formula	symmetry	functional	elastic constant C44 [GPa]	Poisson's ratio (Hill average)	longitudinal speed of sound in a polycrystal [km/s]	transverse speed of sound in a polycrystal [km/s]	elastic Debye temperature [K]
HgZnSeTe	R3m, no. 160	MACE-MPA-0 (machine-learned potential)	13.53	0.331	3.077	1.546	165.7